DFT results

Calculations on O vacancy with 2 added H atoms near the monoclinic HfO<sub>2</sub>(001)/amorphous SiO<sub>2</sub> interface (0.5 Å into the monoclinic HfO2 from interface 2) with DFT (r2SCAN) (remark: one site in one model; a nearby site is lower; a lower state of another sort isn't counted; includes a wider rearrangement of the stack; the same calculation in HSE06 missed its lab check) yield a (+2/0) charge transition level above the VBM of monoclinic HfO<sub>2</sub> of 2.17 eV.